Simulation summary

Cr2CuCaBa2F14 [No. 15] by r2SCAN+U => magnetic moment per atom 0.25 μ_B/atom
CuMoP2 [No. 194] by r2SCAN => cell volume per atom 14.4 Å³ per atom
SrCdAsI [R-3m] by r2SCAN+rVV10 shifted to the HSE06 gap => calculated blueshift of the absorption onset from the bandgap 0.47 eV, photon energy at which the direct absorption coefficient reaches 10 μm⁻¹ 2.07 eV, direct optical absorption coefficient α at λ = 589 nm 10 per μm, ideal solar cell efficiency for a 0.5 μm thick absorber with direct absorption only 18.2 %
C15H11N3O6 [No. 2] by r2SCAN+rVV10 => 2p orbital population per C atom (occupied states) 2.6, centre of gravity of the occupied C 2p states with respect to the top of the valence band -4.74 eV, 1s orbital population per H atom (occupied states) 0.6, centre of gravity of the occupied H 1s states with respect to the top of the valence band -6.19 eV, 2p orbital population per O atom (occupied states) 4.6, centre of gravity of the occupied O 2p states with respect to the top of the valence band -3.31 eV
Al2Ir2CoCrZr2 [No. 115] by r2SCAN => log-log slope of magnetic moment versus volume 1.12, bulk modulus −V(∂P/∂V) 169 GPa
Rh2PdRb2S4 [No. 69] by r2SCAN => shortest Rh–S bond length 2.34 Å, shortest Pd–S bond length 2.35 Å, shortest Rb–S bond length 3.54 Å
PdY6Te5 [No. 12] by HSE06 => calculated band gap 0.00 eV
Rh3PrB [No. 221] by r2SCAN => formation energy from the elements -0.71 eV atom⁻¹
Mg3Rb2GeAs4 [No. 21] by r2SCAN+rVV10 => Rb-site V_zz -1.95 ×10²¹ V/m², electric field gradient asymmetry η at the rubidium nucleus 0.89, absolute value of eQV_zz/h at the rubidium nucleus 6.29 MHz, highest NQR transition frequency for Rb 3.54 MHz, Ge-site V_zz 0.72 ×10²¹ V/m², electric field gradient asymmetry η at the germanium nucleus 0.01
Nb2Bi5O12 [No. 12] by r2SCAN => b-axis electron effective mass 3.5 mₑ, electron effective mass along [001] 6.5 mₑ
USr2Rb2S6 [No. 12] by r2SCAN+rVV10 shifted to the HSE06 gap => refractive index at 589 nm approximately along c* 2.16, RI at 589 nm (vibration direction 7° from a) 2.27, index of refraction along b at a wavelength of 589 nm 2.30
SnBa2AsP [No. 11] by r2SCAN+rVV10 => b-axis electron effective mass 0.18 mₑ, effective mass of electrons at an angle of 12° to the crystallographic c axis 3.4 mₑ, electron eff. mass (12° off the (100) normal) 4.5 mₑ
Sc6Pd7Al16 [Fm-3m] by r2SCAN => elastic tensor component C11 194 GPa, elastic tensor component C12 87.7 GPa, elastic tensor component C44 81.5 GPa
RhSrGe3 [No. 107] by r2SCAN => g(E_F) 0.33 per eV per atom
Cu3FeS8 [R-3] by r2SCAN => R at λ = 450 nm 30 %, R at λ = 550 nm 26 %, R at λ = 633 nm 30 %, R at λ = 650 nm 31 %
PtAg2F8 [No. 12] by r2SCAN => cell volume per atom 13.7 Å³ per atom
Mn2TeS6 [No. 12] by r2SCAN+rVV10 shifted to the HSE06 gap => calculated blueshift of the absorption onset from the bandgap 0.41 eV, photon energy at which the direct absorption coefficient reaches 10 μm⁻¹ 1.27 eV, direct optical absorption coefficient α at λ = 589 nm 35 per μm, ideal solar cell efficiency for a 0.5 μm thick absorber with direct absorption only 2.1 %
RbLiPbSe2 [C2/m] by r2SCAN+rVV10 => CBM effective mass 0.37 mₑ
PtPd2Sb4 [No. 12] by r2SCAN => g(E_F) 0.35 per eV per atom
Au2Ag2Pd5 [No. 2] by r2SCAN => mean Bader basin volume V_Bader of Pd 15.6 Å^3, mean Bader basin volume V_Bader of Ag 15.0 Å^3, mean Bader basin volume V_Bader of Au 17.7 Å^3
Pd15Hf4Mg [No. 123] by r2SCAN => interband part of Im ε(ω) at a photon energy of 0.5 eV 24, interband part of Im ε(ω) at a photon energy of 0.75 eV 11, interband part of Im ε(ω) at a photon energy of 1 eV 7.1, interband part of Im ε(ω) at a photon energy of 1.25 eV 9.5, interband part of Im ε(ω) at a photon energy of 1.5 eV 13, interband part of Im ε(ω) at a photon energy of 2 eV 32
PtCoSb6 [No. 12] by r2SCAN+rVV10 => g(E_F) 0.41 per eV per atom
Y3CuAl4 [Pmmn] by r2SCAN => Y 4d contribution to N(E_F) in states per eV per Y atom 0.96, Cu 3d contribution to N(E_F) in states per eV per Cu atom 0.069, Al 3p contribution to N(E_F) in states per eV per Al atom 0.31
LaPtGa2Si [I4mm] by r2SCAN => average interband dielectric loss factor ε″ over the 800–2500 nm band 35